Computed values

formula, symmetry, case, functional, remark, ¹⁷⁷Hf A-tensor eigenvalue of smallest magnitude [MHz], ¹⁷⁷Hf A-tensor eigenvalue of intermediate magnitude [MHz], principal component of A(¹⁷⁷Hf) with the largest absolute value [MHz]
monoclinic HfO2, P2_1/c, "Ba_Hf–F_O center, charge 0, spin 1/2, on the O site with 3 Hf at a mean 2.08 Å, about C1 symmetry, nucleus: Hf with 8 O at 2.04 to 2.88 Å, 2.16 Å from the atom with the most spin", DFT-HSE06, this charge is never the stable one; the isotropic part lacks core polarization, -9.14, -9.52, -10.9
ordered Hf0.5Zr0.5O2, Pc, "Ga_Hf–V_O center, polar orthorhombic phase, Hf and Zr in alternate (001) planes, charge 0, spin 1/2, on the O site with 2 Hf and 1 Zr at a mean 2.11 Å, about C1 symmetry, nucleus: Hf with 6 O at 2.00 to 2.23 Å, 3.97 Å from the atom with the most spin", DFT-HSE06, this charge is never the stable one; the isotropic part lacks core polarization, 7.52, 8.11, 14.4
zircon-type HfSiO4, -, "P_Si–V_Si center, charge 0, spin 1/2, about C1 symmetry, nucleus: Hf with 8 O at 1.96 to 2.41 Å, 3.18 Å from the atom with the most spin", DFT-HSE06, the isotropic part lacks core polarization, -5.09, -5.25, -5.86
AlN, -, "Hf_Al–H_i center, charge -1, spin 1/2, about C1 symmetry, nucleus: Hf with 1 H at 1.86 Å and 4 N at 2.03 to 2.15 Å, part of the defect and with the most spin", DFT-HSE06, "hardly checked against measurements for such a metal; the orbital term is left out, and may be large; the isotropic part lacks core polarization", 86.4, 89.8, 160